Calculated properties

quartz (silica) (P3_221, No. 154), Nb substitutional on Si, charge +1, atom: Si with 4 O at 1.60 to 1.66 Å, 3.3 Å from the defect / PBEsol ΔSCF on r2SCAN geometries (remark: such values missed their lab check; the frozen core may make Si's shifts 10 to 20% too large) / Si 2p core-level shift relative to the perfect crystal: 0.86 eV
an O vacancy in amorphous InGaZnO4, 168-atom sample no. 6 / DD-PBE0 + transition-state theory with r2SCAN prefactors (remark: a learned potential made the glass; not checked against measurements) / log10 of the defect diffusivity in cm²/s, charge +2, 100 °C: -20.1 / log10 of the defect diffusivity in cm²/s, charge +2, 200 °C: -16.0 / log10 of the defect diffusivity in cm²/s, charge +2, 300 °C: -13.5 / log10 of the defect diffusivity in cm²/s, charge +2, 400 °C: -11.8
(110) surface of molybdenum with a 2×1 superstructure of oxygen in threefold hollows at half-monolayer coverage, C atom (in C5H7O2; bonded to H and 2 C) of reacted acetylacetone (enol) (split into C5H7O2 (on Mo) and H (on Mo)), 0.89 nm⁻² coverage / RPBE ΔSCF on r2SCAN+rVV10 geometries (remark: not checked against measurements; other products may be lower) / core-level C 1s binding-energy shift (relative to C bonded to H and 2 C in gaseous Hacac, after adding the adsorbate-free surface's work function): -0.98 eV
alpha-Al2O3 (R-3c), vacancy of O, charge +2, atom: Al with 5 O at 1.78 to 1.94 Å, 2.2 Å from the defect / r2SCAN ΔSCF (remark: such values missed their lab check, which had only other elements) / Al 2p core-level shift relative to the perfect crystal: 1.04 eV / Al 2p BE shift due to initial-state effects, relative to the perfect lattice: 1.05 eV / final-state term of the Al 2p CLS (referenced to the defect-free bulk): -0.01 eV